Q: What does DFT-r2SCAN give for BN [F-43m, #216] (+0.75% shear deformation between [110] and [001])?
A: The average nearest-neighbour interatomic distance is 1.559 Å, the shortest N–neighbor distance in the first coordination shell is 1.559 Å and the distance from nitrogen to the furthest atom in its first coordination sphere is 1.570 Å.

Q: What does WC give for Ag2CuSn [Imm2, #44]?
A: The electronic density of states near the Fermi level (within about 0.2 eV) is 0.255 states/eV per atom and the ⟨vF⟩ is 9.258 10⁵ m/s.

Q: What does DFT-r2SCAN give for Mg2CdZnO4 [P-4m2, #115] (remark: without LO-TO splitting)?
A: The highest phonon wavenumber at q = 0 (without LO–TO splitting) is 629 1/cm.

Q: What does DFT-r2SCAN give for Ba2Au2Sn [Immm, #71] ((100) biaxial strain, ε = +3%)?
A: The lowest optical phonon frequency at Γ (imaginary shown as negative) is 49.38 1/cm.

Task: estimate the DFT (LDA) result for Sc3GaO [P6_3/mmc, #194].
Answer: volume 16 Å3/atom

Task: estimate the DFT-r2SCAN result for ordered Hf0.25Zr0.75O2 [P1, #1].
Answer: harmonic mean of the directional hole effective masses 1.922 m_0, Γ-point frequency of the computational cell's topmost phonon branch 728.6 1/cm and mixing enthalpy with respect to Pca21 HfO2 and Pca21 ZrO2 0.205 meV atom⁻¹

Task: estimate the DFT-r2SCAN result for In3Ga2P3Bi2 [R3m, #160].
Answer: lowest optical phonon frequency at Γ (imaginary shown as negative) 12.56 1/cm

Task: estimate the r²SCAN-L result for Cd3S2Te [Cmc2_1, #36].
Answer: formation energy -0.7 eV per atom